DFT results

PET-MAD-S 1.6 (machine-learned potential) run on Sr-Mg-Au-Sn compound SrMg2Au2Sn2 (R-3m) finished: lowest Γ-point phonon frequency excluding acoustic modes (imaginary reported as negative) = 38.50 cm⁻¹
DFT (PBEsol) run on SrCuTeO6 (P-31c), (0001) biaxial strain, ε = +1.6% finished: mean density of states in a window of roughly ±0.4 eV centred on EF = 0.509 states/eV per atom, energy relative to the unstrained structure = 4.449 meV per atom, mean biaxial stress (tension positive) = 3.465 GPa